Task: estimate the DFT-r2SCAN result for La₂AgAu₆ (#164).
Answer: Bader partial charge averaged over La sites 1.74 e, Bader partial charge averaged over Ag sites 0.06 e and Bader partial charge averaged over Au sites -0.59 e

Task: estimate the DFT-r2SCAN result for Mg3Rh2CuIn3 (P-62m).
Answer: Bader partial charge averaged over Mg sites 1.58 e, Bader partial charge averaged over Rh sites -1.70 e, Bader partial charge averaged over Cu sites -0.71 e and Bader partial charge averaged over In sites -0.20 e

Task: estimate the r²SCAN+rVV10 result for C₁₄H₁₄N₄O₆ (#2).
Answer: Bader partial charge averaged over C sites 0.35 e, Bader partial charge averaged over H sites 0.08 e, Bader partial charge averaged over O sites -0.70 e and Bader partial charge averaged over N sites -0.45 e

Task: estimate the r²SCAN+rVV10 result for Ba₆RhAu (#12).
Answer: Bader partial charge averaged over Ba sites 0.60 e, Bader partial charge averaged over Rh sites -1.97 e and Bader partial charge averaged over Au sites -1.64 e

Task: estimate the DFT-r2SCAN result for VCoP (#62).
Answer: Bader partial charge averaged over V sites 1.18 e, Bader partial charge averaged over Co sites -0.14 e and Bader partial charge averaged over P sites -1.04 e

Q: What does DFT-r2SCAN give for PtCu₂Au (#47)?
A: The Bader partial charge averaged over Pt sites is -0.46 e, the Bader partial charge averaged over Cu sites is 0.38 e and the Bader partial charge averaged over Au sites is -0.31 e.

Q: What does r²SCAN+rVV10 give for Ba₂SbSe₃ (#71)?
A: The Bader partial charge averaged over Ba sites is 1.45 e, the Bader partial charge averaged over Sb sites is 0.59 e and the Bader partial charge averaged over Se sites is -1.16 e.

Q: What does r²SCAN+U+rVV10 give for Rb₃NaMn₂Br₉ (#164)?
A: The Bader partial charge averaged over Rb sites is 0.88 e, the Bader partial charge averaged over Na sites is 0.86 e, the Bader partial charge averaged over Mn sites is 1.40 e and the Bader partial charge averaged over Br sites is -0.70 e.

Q: What does r²SCAN+rVV10 give for Cr₂IrTe₆ (#12)?
A: The Bader partial charge averaged over Cr sites is 0.91 e, the Bader partial charge averaged over Ir sites is -0.37 e and the Bader partial charge averaged over Te sites is -0.24 e.

Task: estimate the DFT-r2SCAN result for La₄Ni₂C₅ (#25).
Answer: Bader partial charge averaged over La sites 1.54 e, Bader partial charge averaged over Ni sites -0.19 e and Bader partial charge averaged over C sites -1.15 e

Q: What does DFT-r2SCAN give for La₈Ru₃Ir (#8)?
A: The Bader partial charge averaged over La sites is 0.92 e, the Bader partial charge averaged over Ru sites is -1.78 e and the Bader partial charge averaged over Ir sites is -2.04 e.

Q: What does DFT-r2SCAN give for Sr2PtAu3 (Pmm2)?
A: The Bader partial charge averaged over Sr sites is 1.47 e, the Bader partial charge averaged over Pt sites is -0.91 e and the Bader partial charge averaged over Au sites is -0.68 e.

Q: What does DFT-r2SCAN give for BaAu2GaSi (P4/nmm)?
A: The Bader partial charge averaged over Ba sites is 1.29 e, the Bader partial charge averaged over Au sites is -0.95 e, the Bader partial charge averaged over Ga sites is 0.32 e and the Bader partial charge averaged over Si sites is 0.30 e.

Q: What does r²SCAN+rVV10 give for RbSmHgTe₃ (#63)?
A: The Bader partial charge averaged over Rb sites is 0.80 e, the Bader partial charge averaged over Sm sites is 1.78 e, the Bader partial charge averaged over Hg sites is 0.00 e and the Bader partial charge averaged over Te sites is -0.86 e.

Task: estimate the r²SCAN+rVV10 result for NiSnBi (R-3m).
Answer: Bader partial charge averaged over Ni sites -0.47 e, Bader partial charge averaged over Sn sites 0.35 e and Bader partial charge averaged over Bi sites 0.12 e

Q: What does DFT-r2SCAN give for Ti₅Au₂Si₂ (#64)?
A: The Bader partial charge averaged over Ti sites is 1.32 e, the Bader partial charge averaged over Au sites is -1.58 e and the Bader partial charge averaged over Si sites is -1.73 e.

Q: What does DFT-r2SCAN give for Sc2Pd6Pt (Fmmm)?
A: The Bader partial charge averaged over Sc sites is 1.64 e, the Bader partial charge averaged over Pd sites is -0.41 e and the Bader partial charge averaged over Pt sites is -0.84 e.

Task: estimate the r²SCAN+rVV10 result for OsCl₄F₂ (#2).
Answer: Bader partial charge averaged over Os sites 2.15 e, Bader partial charge averaged over Cl sites -0.26 e and Bader partial charge averaged over F sites -0.56 e

Task: estimate the r²SCAN+rVV10 result for Rb₃U₃TiS₈ (#166).
Answer: Bader partial charge averaged over Rb sites 0.81 e, Bader partial charge averaged over U sites 2.00 e, Bader partial charge averaged over Ti sites 1.64 e and Bader partial charge averaged over S sites -1.26 e

Q: What does DFT-r2SCAN give for BaPtGa₃ (#107)?
A: The Bader partial charge averaged over Ba sites is 1.25 e, the Bader partial charge averaged over Pt sites is -1.32 e and the Bader partial charge averaged over Ga sites is 0.02 e.

Task: estimate the DFT-r2SCAN result for NbRhCuIn (#216).
Answer: Bader partial charge averaged over Nb sites 1.17 e, Bader partial charge averaged over Rh sites -1.18 e, Bader partial charge averaged over Cu sites -0.28 e and Bader partial charge averaged over In sites 0.28 e

Q: What does DFT-r2SCAN give for VFe₆Co (#123)?
A: The Bader partial charge averaged over V sites is 0.87 e, the Bader partial charge averaged over Fe sites is -0.11 e and the Bader partial charge averaged over Co sites is -0.23 e.

Q: What does r²SCAN+rVV10 give for CaLuCuTe3 (P21/m)?
A: The Bader partial charge averaged over Ca sites is 1.48 e, the Bader partial charge averaged over Lu sites is 1.80 e, the Bader partial charge averaged over Cu sites is 0.13 e and the Bader partial charge averaged over Te sites is -1.13 e.

Task: estimate the DFT-r2SCAN result for CaPdPt2B (P4/mmm).
Answer: Bader partial charge averaged over Ca sites 1.42 e, Bader partial charge averaged over Pd sites -0.28 e, Bader partial charge averaged over Pt sites -0.65 e and Bader partial charge averaged over B sites 0.15 e

Task: estimate the r²SCAN+U result for Fe4GeO8 (C2/m).
Answer: Bader partial charge averaged over Fe sites 1.89 e, Bader partial charge averaged over Ge sites 2.53 e and Bader partial charge averaged over O sites -1.26 e

Q: What does DFT-r2SCAN give for Y₂TiRh₄P₃ (#115)?
A: The Bader partial charge averaged over Y sites is 1.76 e, the Bader partial charge averaged over Ti sites is 1.37 e, the Bader partial charge averaged over Rh sites is -0.71 e and the Bader partial charge averaged over P sites is -0.68 e.

Q: What does r²SCAN+rVV10 give for CsLiThTe₃ (#63)?
A: The Bader partial charge averaged over Cs sites is 0.78 e, the Bader partial charge averaged over Li sites is 0.87 e, the Bader partial charge averaged over Th sites is 2.06 e and the Bader partial charge averaged over Te sites is -1.24 e.

Q: What does DFT-r2SCAN give for ScMgCd₂ (#225)?
A: The Bader partial charge averaged over Sc sites is 1.40 e, the Bader partial charge averaged over Mg sites is 1.52 e and the Bader partial charge averaged over Cd sites is -1.46 e.

Q: What does DFT-r2SCAN give for Cs₄AgAuO (#11)?
A: The Bader partial charge averaged over Cs sites is 0.74 e, the Bader partial charge averaged over Ag sites is -0.75 e, the Bader partial charge averaged over Au sites is -0.79 e and the Bader partial charge averaged over O sites is -1.41 e.

Q: What does r²SCAN+rVV10 give for La₃RuBi (#62)?
A: The Bader partial charge averaged over La sites is 1.16 e, the Bader partial charge averaged over Ru sites is -1.87 e and the Bader partial charge averaged over Bi sites is -1.63 e.

Task: estimate the r²SCAN+rVV10 result for Na₂CaP₂S₆·8H₂O (#15).
Answer: Bader partial charge averaged over Na sites 0.88 e, Bader partial charge averaged over Ca sites 1.68 e, Bader partial charge averaged over H sites 0.59 e, Bader partial charge averaged over P sites 1.39 e, Bader partial charge averaged over O sites -1.26 e and Bader partial charge averaged over S sites -0.94 e

Q: What does DFT-r2SCAN give for MgTi4S8 (R-3m)?
A: The Bader partial charge averaged over Mg sites is 1.72 e, the Bader partial charge averaged over Ti sites is 1.80 e and the Bader partial charge averaged over S sites is -1.12 e.